Computed values

the study of doping limits (r²SCAN, against HSE06's band edges) gives MgIn$_{2}$GeN$_{4}$ (I-42m) an n-type doping limit below the conduction band minimum of -1.16 eV, an E$_{pin}$(p-type) − E$_{VBM}$ of 1.32 eV and a higher of the two doping limits, each measured into the gap from its band edge of 1.32 eV.
the study of doping limits (r²SCAN+rVV10, against HSE06's band edges) gives Mg$_{2}$HgTe$_{3}$ (Imm2) an n-type doping limit below the conduction band minimum of 0.30 eV.
the study of doping limits (r²SCAN, against HSE06's band edges) gives bismuth scandate (BiScO$_{3}$) (R3c) an n-type doping limit below the conduction band minimum of 1.44 eV and an E$_{pin}$(p-type) − E$_{VBM}$ of 1.17 eV.
the study of doping limits (r²SCAN, against HSE06's band edges) predicts that NaLiZnO$_{2}$ (C2/m) has an n-type doping limit below the conduction band minimum of 0.78 eV and an E$_{pin}$(p-type) − E$_{VBM}$ of 0.96 eV.
the study of doping limits (r²SCAN+rVV10, against HSE06's band edges) gives orthorhombic germanium selenide an n-type doping limit below the conduction band minimum of 0.45 eV.
the study of doping limits (r²SCAN+rVV10, against HSE06's band edges) gives Ag2BeSiTe4 (I-4) an n-type doping limit below the conduction band minimum of 1.054 eV and an E$_{pin}$(p-type) − E$_{VBM}$ of -0.15 eV.
the study of doping limits (r²SCAN, against HSE06's band edges) predicts that BeCdSi$_{2}$As$_{4}$ (I-42m) has an n-type doping limit below the conduction band minimum of -0.04 eV and an E$_{pin}$(p-type) − E$_{VBM}$ of 0.00 eV.
the study of doping limits (r²SCAN+rVV10, against HSE06's band edges) predicts that Bi2Te2S (R-3m) has an n-type doping limit below the conduction band minimum of -0.28 eV and an E$_{pin}$(p-type) − E$_{VBM}$ of -0.10 eV.
the study of doping limits (r²SCAN+rVV10, against HSE06's band edges) gives pseudocubic Si$_{3}$P$_{4}$ (P-43m) an n-type doping limit below the conduction band minimum of -1.57 eV, an E$_{pin}$(p-type) − E$_{VBM}$ of 0.11 eV and a minimum of the electron and hole doping limits of -1.57 eV.
the study of doping limits (r²SCAN, against HSE06's band edges) predicts that YAgW$_{2}$O$_{8}$ (C2/m) has an n-type doping limit below the conduction band minimum of 2.08 eV and an E$_{pin}$(p-type) − E$_{VBM}$ of 1.42 eV.
the study of doping limits (r²SCAN, against HSE06's band edges) predicts that sulvanite Cu$_{3}$NbTe$_{4}$ (P-43m) has an n-type doping limit below the conduction band minimum of 0.03 eV, an E$_{pin}$(p-type) − E$_{VBM}$ of -0.31 eV and a minimum of the electron and hole doping limits of -0.31 eV.
the study of doping limits (r²SCAN, against HSE06's band edges) gives Ba$_{2}$Sn$_{3}$S$_{8}$ (C2/m) an n-type doping limit below the conduction band minimum of -0.16 eV.
the study of doping limits (r²SCAN, against HSE06's band edges) gives Cd$_{2}$SeS (P3m1) an n-type doping limit below the conduction band minimum of -0.909 eV and an E$_{pin}$(p-type) − E$_{VBM}$ of -0.25 eV.
the study of doping limits (r²SCAN+rVV10, against HSE06's band edges) gives galena (PbS) (Fm-3m) an n-type doping limit below the conduction band minimum of -0.24 eV and an E$_{pin}$(p-type) − E$_{VBM}$ of -0.63 eV.
the study of doping limits (r²SCAN, against HSE06's band edges) predicts that CaZn$_{7}$O$_{8}$ (Cm) has an n-type doping limit below the conduction band minimum of -1.44 eV and an E$_{pin}$(p-type) − E$_{VBM}$ of 0.55 eV.
the study of doping limits (r²SCAN, against HSE06's band edges) predicts that Ba$_{3}$Sr$_{4}$O$_{7}$ (Immm) has an n-type doping limit below the conduction band minimum of -0.01 eV and an E$_{pin}$(p-type) − E$_{VBM}$ of 0.25 eV.
the study of doping limits (r²SCAN+rVV10, against HSE06's band edges) gives CaGeSe$_{2}$ (Pm) an n-type doping limit below the conduction band minimum of 0.765 eV and an E$_{pin}$(p-type) − E$_{VBM}$ of -0.39 eV.
the study of doping limits (r²SCAN, against HSE06's band edges) predicts that CuIn3P2S2 (P-4m2) has an n-type doping limit below the conduction band minimum of -0.20 eV, an E$_{pin}$(p-type) − E$_{VBM}$ of 0.41 eV and a minimum of the electron and hole doping limits of -0.20 eV.
the study of doping limits (r²SCAN, against HSE06's band edges) predicts that CuZn2InSe4 (I-42m) has an n-type doping limit below the conduction band minimum of 0.17 eV, an E$_{pin}$(p-type) − E$_{VBM}$ of 0.30 eV and a higher of the two doping limits, each measured into the gap from its band edge of 0.30 eV.
the study of doping limits (r²SCAN, against HSE06's band edges) gives sodium zirconate (Na$_{2}$ZrO$_{3}$) (C2/c) an n-type doping limit below the conduction band minimum of 0.60 eV.
the study of doping limits (r²SCAN+rVV10, against HSE06's band edges) gives BaZnGeSe$_{4}$ (Ama2) an n-type doping limit below the conduction band minimum of 0.248 eV and an E$_{pin}$(p-type) − E$_{VBM}$ of 0.58 eV.
the study of doping limits (r²SCAN+rVV10, against HSE06's band edges) predicts that Pb4SnTe5 (I4/mmm) has an n-type doping limit below the conduction band minimum of 0.28 eV.
the study of doping limits (r²SCAN+rVV10, against HSE06's band edges) predicts that RbCu$_{2}$I$_{3}$ (Pnma) has an n-type doping limit below the conduction band minimum of 2.32 eV and an E$_{pin}$(p-type) − E$_{VBM}$ of 0.15 eV.
the study of doping limits (r²SCAN, against HSE06's band edges) predicts that Ag$_{2}$InGaS$_{4}$ (I-4) has an n-type doping limit below the conduction band minimum of 0.184 eV.
the study of doping limits (r²SCAN, against HSE06's band edges) gives Cu$_{2}$GaAlSe$_{2}$S$_{2}$ (C2) an n-type doping limit below the conduction band minimum of 0.87 eV and an E$_{pin}$(p-type) − E$_{VBM}$ of -0.19 eV.
the study of doping limits (r²SCAN, against HSE06's band edges) gives barium indium tantalate (Ba$_{2}$InTaO$_{6}$) (Fm-3m) an n-type doping limit below the conduction band minimum of 1.80 eV and an E$_{pin}$(p-type) − E$_{VBM}$ of 1.15 eV.
the study of doping limits (r²SCAN, against HSE06's band edges) predicts that ZrSnO$_{4}$ (Cmmm) has an n-type doping limit below the conduction band minimum of -0.54 eV, an E$_{pin}$(p-type) − E$_{VBM}$ of 0.88 eV and a minimum of the electron and hole doping limits of -0.54 eV.
the study of doping limits (r²SCAN, against HSE06's band edges) gives hexagonal perovskite Ba$_{5}$Nb$_{4}$O$_{15}$ an n-type doping limit below the conduction band minimum of -0.06 eV and an E$_{pin}$(p-type) − E$_{VBM}$ of 1.41 eV.
the study of doping limits (r²SCAN+rVV10, against HSE06's band edges) gives Cu$_{3}$SbS$_{3}$ (P2$_{1}$2$_{1}$2$_{1}$) an n-type doping limit below the conduction band minimum of 1.01 eV.
the study of doping limits (r²SCAN+rVV10, against HSE06's band edges) predicts that Y12Sn5S28 (P1) has an n-type doping limit below the conduction band minimum of 0.61 eV and an E$_{pin}$(p-type) − E$_{VBM}$ of 0.88 eV.
the study of doping limits (r²SCAN, against HSE06's band edges) predicts that CuIn2Se3I (Cm) has an n-type doping limit below the conduction band minimum of 0.01 eV and an E$_{pin}$(p-type) − E$_{VBM}$ of -0.02 eV.
the study of doping limits (r²SCAN, against HSE06's band edges) gives magnesium metaborate (MgB$_{2}$O$_{4}$) (C2/c) an n-type doping limit below the conduction band minimum of 3.50 eV and an E$_{pin}$(p-type) − E$_{VBM}$ of 0.86 eV.